Simulation summary

## ordered K₀.₄Li₀.₆Br [C2/m, monoclinic], (010) surface plane, 4.2 Å film
r2SCAN+D4 results
surface formation energy: 0.2 J/m^2

## Hg2Mo2NiIr3 [I4mm]
SG4 results
volume per atom: 15 Å3/atom

## Hf₃CN₂ [P1̄, triclinic], neutral N_C center, 24-atom cell, from the pure elements
PET-OMAD-S (machine-learned potential) results
E_f: -1.6 eV

## InSbGeTe₄ [R3m, rhombohedral]
r2SCAN+rVV10 results
computed Eg: 0.3 eV

## ZrTiPt2Pd4 [P4/mmm]
HISS results
volume per atom: 15 Å3/atom

## BaCu [R-3m]
SevenNet-l3i5 (machine-learned potential) results
volume per atom: 36 Å3/atom

## PtCaGeSi₂ [I4mm, tetragonal], Zn_Ge center, 1 in 9
r²SCAN results
substitution energy E_sub: 0.3 eV

## GaIn₂As₂Sb [P1, triclinic]
HSE results
computed HOMO-LUMO energy gap ΔEHL: 0.086 eV

## Hf3Zr2S2Se8, P substituting for Se (site 4 of 8) in a sheet, 6.25% P
GGA-PBEsol results
work function φ: 5.8 eV

## Zr₄AuGa intermetallic [P4/mcc, tetragonal], neutral V_Zr center, 24-atom cell
HISS results
electronic DOS in a window of about ±0.4 eV centered on the Fermi energy: 0.779 states/eV per atom

## RbAgHgSe2 [I-4m2]
r²SCAN results
Hill shear modulus: 7.51 GPa
VRH Young's modulus: 20.63 GPa
Hill-averaged Poisson ratio: 0.373
polycrystalline longitudinal elastic wave velocity vl: 2.376 km/s
isotropic aggregate VS: 1.068 km/s
elastic-constant Debye temperature TD: 118.3 K

## InSbSe [Pm]
HSE06+D3 results
conduction-band effective mass: 0.34 m_e

## LuAg4 [I4/m]
HSE results
remark: doubtful: it includes the strain energy of another functional's geometry
enthalpy of formation: -0.2 eV atom⁻¹

## ordered Cd₀.₅Hg₀.₅S₀.₅Te₀.₅ [P3m1, trigonal], neutral V_S center (site 2 of 3), 36-atom cell, from the pure elements
r²SCAN results
E_f: 1.7 eV

## Mg₂NiGa₈ intermetallic [Cmmm, orthorhombic], Al_Ga center (site 2 of 3), 1 in 24
r²SCAN results
substitution energy E_sub: 0.0 eV

## CaNi4AsP2 [P4/mmm], Sb substituting for P, 1 in 8
r2SCAN+SOC results
substitution energy E_sub: 1.2 eV